{"formula": "Au₃CuIn₂", "sg": "P4mm, #99", "case": "Ga_In (next to 6 Au and 4 Cu), site fraction 1/8", "xc": "HSE06", "density of electronic states g(E) within roughly 0.4 eV on either side of the Fermi level [states/eV per atom]": 0.286}
{"formula": "MoNiCu₂", "sg": "P4mm, #99", "case": "(110) face, film thickness 5.5 Å", "xc": "HSE06", "remark": "doubtful: it includes the strain energy of another functional's geometry", "surface energy σ [J m⁻²]": 2.22}